DFT results

AlMgNiRh (#216) | r2SCAN meta-GGA | formation energy: -0.65 eV per atom
Al₄Ga₃Zn₂ (#12) | r2SCAN meta-GGA | formation energy: 0.08 eV per atom
Cm₅Tc₂O₁₂ (#12) | r2SCAN meta-GGA | formation energy: -2.96 eV per atom
Al₃CuPt₄Y₂ (#115) | r2SCAN meta-GGA | formation energy: -1.08 eV per atom